When the aqueous cleavage of the Si-O bond of Si(OH)2-O in the ring Si(OH)2O(SiH2O)3 (a cluster model of SiO2) by HF with H3PO4 (3 further explicit waters, etchant at 1 mol/L, its parts already together, associative path) is calculated with ωB97M-V/C-PCM//B3LYP-D4 (remark: this method missed its lab check; in ωB97M-V/SMD it lies below a neighboring minimum, so is no barrier from that side), the ΔG(TS2, Si–O cleavage + H transfer) vs. separated reactants at 25 °C is 54.1 kJ mol⁻¹.